Calculated properties

monoclinic Ge1 Mg2 O6 Sn3 (Cm, #8) / DFT-HSE06 (remark: doubtful: it includes the strain energy of another functional's geometry) / E_mix (ref. MgSn2O3 and MgGe2O3, both C2/m) -2.360 meV per atom